monoclinic zirconium(IV) oxide [P21/c, #14], O_3c site; r2SCAN meta-GGA; distance from O to Zr (the nearest Zr) 2.06 Å; stretching force constant between O and Zr (the nearest Zr) 6.4 eV/Å²; distance from O to Zr (the 2nd nearest Zr) 2.07 Å; stretching force constant between O and Zr (the 2nd nearest Zr) 5.7 eV/Å²; distance from O to Zr (the 3rd nearest Zr) 2.16 Å; stretching force constant between O and Zr (the 3rd nearest Zr) 3.1 eV/Å²